## HfNb2 [P-3m1], (11-20) surface, 7.1 Å film
DFT-PBEsol results
average nearest-neighbor distance: 2.794 Å
slab thickness between the outermost nuclei: 4.693 Å
min. internuclear distance: 2.745 Å

## Li9Al4 [P-1], (110) surface plane, d_slab = 8.7 Å
DFT-PBE results
average nearest-neighbor distance: 2.687 Å
slab thickness between the outermost nuclei: 8.500 Å
min. internuclear distance: 2.611 Å

## ordered Ga0.5Al0.5N [Pmc2_1], (010) surface plane, d_slab = 10.9 Å
DFT-PBEsol results
average nearest-neighbor distance: 1.868 Å
slab thickness between the outermost nuclei: 8.956 Å
min. internuclear distance: 1.809 Å

## Hf2Ta3C5 [Immm], (010) surface plane, d_slab = 9.0 Å
DFT-PBEsol results
average nearest-neighbor distance: 2.166 Å
slab thickness between the outermost nuclei: 6.871 Å
min. internuclear distance: 2.041 Å

## hessite (Ag2Te), (001) surface plane, d_slab = 3.9 Å
DFT-PBE results
average nearest-neighbor distance: 2.717 Å
slab thickness between the outermost nuclei: 2.542 Å
min. internuclear distance: 2.662 Å

## InBi, (100) surface slab, ~7 Å thick, outermost Bi replaced by As
DFT-PBE results
average nearest-neighbor distance: 2.807 Å
thickness between the outermost atoms: 4.619 Å
nearest-neighbour separation between a substitutional atom and the host film: 2.737 Å

## ordered Sn0.5Ge0.5Te1.5Se0.5, two-dimensional structure
DFT-r2SCAN results
average nearest-neighbor distance: 2.763 Å
thickness between the outermost atoms: 3.577 Å
lattice parameter a: 7.800 Å
unit cell dimension b: 13.64 Å
Se–neighbour distance averaged over the 3 closest atoms: 2.678 Å
Te–neighbour distance averaged over the 3 closest atoms: 2.873 Å

## Ti2Mo2CN [Imm2], (100) surface plane, d_slab = 6.3 Å
DFT-PBEsol results
average nearest-neighbor distance: 2.014 Å
slab thickness between the outermost nuclei: 4.507 Å
min. internuclear distance: 1.949 Å

## AgP2BiSe6 [R-3], sheet, 3 layers
r²SCAN+D3(BJ) results
average nearest-neighbor distance: 2.326 Å
thickness between the outermost atoms: 16.93 Å
mean interlayer d-spacing: 6.673 Å

## MoSeTe [P-3m1], sheet, 3 layers
PBE+D3(BJ) results
average nearest-neighbor distance: 2.594 Å
thickness between the outermost atoms: 16.72 Å
mean interlayer d-spacing: 6.614 Å

## BAlSb2 [R3m], (11-20) surface plane, d_slab = 8.1 Å
DFT-PBE results
average nearest-neighbor distance: 2.375 Å
slab thickness between the outermost nuclei: 7.248 Å
min. internuclear distance: 2.267 Å

## ScTaGa2As2 [F222], (110) surface plane, d_slab = 6.6 Å
DFT-PBEsol results
average nearest-neighbor distance: 2.589 Å
slab thickness between the outermost nuclei: 6.974 Å
min. internuclear distance: 2.497 Å